Simulation summary

Crystal; Space group; Theory; Result
Nd4Se5Te; I-4; r2SCAN; "average surface energy of the equilibrium crystal shape 0.53 J/m^2; Wulff shape flatness 1.21; degree of elongation of the equilibrium particle shape 1; sphericity of the equilibrium crystal shape 0.93; formation energy of a 5 nm nanoparticle -1.969 eV atom⁻¹"
TcB3O8; P212121; HSE06; computed smallest direct gap 3.93 eV
La3AsTe3; Pnma; r2SCAN+rVV10; incompressibility 49 GPa
InNiSb2; I-42d; HSE06+D3; V/N 24.9 Å3/atom